hexagonal intermetallic ScZn3 [P63/mmc]
functional: MACE-MPA-0 (machine-learned potential)
ΔE_f: -0.31 eV atom⁻¹

tetragonal CuIn2PSe2 [I-4m2], under 8 GPa pressure
functional: HSE06 hybrid DFT
computed direct gap E_g,dir: 1.165 eV

monoclinic magnesium cadmium zinc oxide (MgCd2Zn4O7) [Cm], under biaxial strain of +1% in the (001) plane
functional: r2SCAN meta-GGA
strain energy E_s: 1.570 meV/atom
average in-plane stress (tensile positive): 2.317 GPa

monoclinic beryllium zinc cadmium selenide (Be2ZnCdSe4) [Pm]
functional: DFT (PBEsol)
bulk modulus K: 66 GPa